Simulation summary

We ran r2SCAN on NaAg3Te4O14 (space group C2/m, No. 12) and found that its ρ_calc is 6.434 g/cm³, its average nearest-neighbor distance ⟨dNN⟩ is 1.984 Å, its a-axis lattice constant is 12.62 Å, its b-axis length is 7.258 Å, its c is 7.590 Å and its lattice parameter β (conventional cell) is 126.6 degrees. We ran PBEsol on SrYAgIn (space group I-4m2, No. 119) and found that its a-axis lattice constant is 5.346 Å, its c is 7.542 Å, its ρ_calc is 6.152 g/cm³, its average nearest-neighbor distance ⟨dNN⟩ is 3.271 Å and its mean nearest-neighbour (NN) distance of strontium for a coordination number of 8 is 3.271 Å. We ran LDA on Fe2Pd12ZnHg (space group I4/mmm, No. 139) and found that its density of electronic states g(E) within roughly 0.4 eV on either side of the Fermi level is 0.910 states/eV per atom, its spin polarisation in the vicinity of the Fermi level is -16.68 % and its maximum local spin moment is 3.182 μ_B. When CaPdAgZn (space group R3m, No. 160) is calculated with LDA, the density of electronic states g(E) within roughly 0.2 eV on either side of the Fermi level is 0.381 states/eV per atom and the average band velocity magnitude at EF is 8.202 10⁵ m/s. When a neutral V_{Ba} center (13-fold site) in Ba7Al10 (space group R-3m, No. 166) (simulation box of 34 atoms) is calculated with r2SCAN, the average displacement of first-nearest-neighbor atoms away from the defect site is -0.034 Å and the largest host-atom relaxation distance is 0.276 Å. When a (001) film of HfSnO4 (about 10 Å thick (on the ordered crystal's own axes), with S for the outermost O) is calculated with HSE06, the electron affinity χ is 5.38 eV. When the IrCoGe2 (110) surface (space group Fm-3m, No. 225) (6.3-Å-thick slab) is calculated with HSE06, the calculated band gap is 0.00 eV. When US2Cl2 (space group R-3m, No. 166) is calculated with HISS+SOC, the calculated band gap is 3.06 eV. When Sr4MgIn3 (space group R-3m) is calculated with HSE06, the elastic constant C33 is 66.91 GPa, the elastic constant C44 is 15.35 GPa, the Poisson's ratio from the Hill-averaged bulk and shear moduli is 0.223, the isotropic aggregate VP is 3.423 km s⁻¹, the vt (polycrystal) is 2.043 km s⁻¹ and the Debye temperature from elastic wave velocities is 207.2 K. We ran HSE06 on a (010)-oriented slab of TiPd (about 11 Å thick, orientation given in the ordered crystal's axes, with platinum in place of the outermost palladium) and found that its calculated band gap is 0.00 eV. We ran SevenNet-l3i5 (machine-learned potential) on BaAu3TlIn2 (space group Pm, No. 6) and found that its B0 is 46 GPa. When the K2AuCoO4 (010) surface (space group Amm2, No. 38) (4.4-Å-thick slab) is calculated with HISS, the maximum local spin moment is 1.772 μ_B.